Calculated properties

| crystal | space group | system | functional | bulk modulus [GPa] |
|---|---|---|---|---|
| KLaTi2O6 | No. 225 | constrained to the KLaHf2O6 lattice | r2SCAN meta-GGA | 91 |
| GeSSe | No. 156 | - | PBE+D3(BJ) | 39 |